Computed values

Calculations on fcc Cu(111)/vacancy-ordered double perovskite Cs₂ZrCl₆(111) with r2SCAN+rVV10 with HSE06 band edges (remark: this method failed a lab check: a barrier's change between two metals on one substrate) yield an electron barrier of 1.30 eV and a hole barrier of 3.63 eV.

Calculations on cubic TmMg(110)/zircon-type HfSiO₄(101) with r2SCAN+rVV10 with HSE06 band edges (remark: this method failed a lab check: a barrier's change between two metals on one substrate; 4f levels left out) yield an electron barrier of 2.12 eV and a hole barrier of 5.17 eV.

With r2SCAN with HSE06 band edges, we obtain for Yb on BeTe(001) (remark: this method failed a lab check: a barrier's change between two contacts on one III–V crystal; this method failed a lab check: a barrier's change between two nitrides or other such compounds on Si or Ge) an electron barrier of 0.669 eV and a hole barrier of 1.74 eV.

Calculations on hexagonal Pt₂B(0001)/hexagonal WSe₂(0001) with r2SCAN+rVV10 with HSE06 band edges (remark: this method failed a lab check: a barrier's change between two metals on one substrate) yield an electron barrier of 0.870 eV and a hole barrier of 0.546 eV.